| Formula | Space group | Case | Method | Isotropic ¹⁴N hyperfine coupling a [MHz] | Axial ¹⁴N hyperfine coupling b (A∥ = a + 2b) [MHz] | Quadrupole coupling eQVzz/h of ¹⁴N [MHz] | Net spin on the atom (in its Voronoi cell) [electrons] |
|---|---|---|---|---|---|---|---|
| wurtzite AlN | P63mc | Ge on Al's site next to a vacancy of Al, charge 0, spin 1, about C1 symmetry, nucleus: N with 3 Al at 1.87 Å, 3.47 Å from the atom with the most spin | DD-PBE0 on HSE06 geometries | 13.6 | 17.8 | 5.16 | 0.773 |